First-principles data

With r2SCAN meta-GGA, we obtain for cubic IrCu$_{2}$Al (space group F-43m, cubic) a density of 11.27 g/cm³, a mean distance to the nearest neighbour of 2.549 Å, a lattice constant a of 5.887 Å and a mean distance from the Ir site to its 8 nearest neighbours of 2.549 Å.
Calculations on orthorhombic Ag$_{3}$Au$_{3}$TaNbS$_{8}$ (space group C222, orthorhombic) with r2SCAN meta-GGA yield a density of 5.576 g/cm³, a mean distance to the nearest neighbour of 2.410 Å, a lattice constant a of 11.79 Å, a lattice constant b of 12.20 Å, a lattice constant c of 5.985 Å and a mean distance from Ag to its 4 nearest neighbours of 2.540 Å.
Calculations on monoclinic FrCs$_{2}$I$_{2}$Br (space group Cm, monoclinic) with r2SCAN meta-GGA yield a density of 4.023 g/cm³, a mean distance to the nearest neighbour of 3.785 Å, a lattice constant a of 28.23 Å, a lattice constant b of 5.428 Å, a lattice constant c of 9.402 Å and a β of the conventional cell of 109.5 °.
Calculations on tetragonal LiIr$_{2}$Ge$_{2}$ (space group I4/mmm, tetragonal) with GGA-PBEsol yield a density of 10.55 g/cm³, a mean distance to the nearest neighbour of 2.567 Å, a lattice constant a of 4.088 Å, a lattice constant c of 10.11 Å and a mean distance from the Li site to its 16 nearest neighbours of 3.195 Å.
With r2SCAN meta-GGA, we obtain for tetragonal TaIr$_{2}$Cu (space group P4/mmm, tetragonal) a density of 18.20 g/cm³, a mean distance to the nearest neighbour of 2.687 Å, a lattice constant a of 3.997 Å, a lattice constant c of 3.593 Å and a mean distance from the Ir site to its 12 nearest neighbours of 2.733 Å.
With r2SCAN meta-GGA, we obtain for trigonal RbAgZrF$_{6}$ (space group P312, trigonal) a density of 3.664 g/cm³, a mean distance to the nearest neighbour of 2.160 Å, a lattice constant a of 6.107 Å, a lattice constant c of 5.592 Å and a mean distance from the Ag site to its 6 nearest neighbours of 2.466 Å.
Calculations on tetragonal ordered AlP$_{0.4}$As$_{0.6}$ (space group I-4m2, tetragonal) with r2SCAN meta-GGA yield a density of 3.194 g/cm³, a mean distance to the nearest neighbour of 2.418 Å, a lattice constant a of 3.959 Å, a lattice constant c of 27.97 Å and a mean distance from the Al site to its 4 nearest neighbours of 2.424 Å.
Calculations on tetragonal LiAu$_{5}$Al (space group P4/mmm, tetragonal) with r2SCAN meta-GGA yield a density of 13.96 g/cm³, a mean distance to the nearest neighbour of 2.665 Å, a lattice constant a of 4.153 Å, a lattice constant c of 7.023 Å and a mean distance from the Li site to its 12 nearest neighbours of 2.887 Å.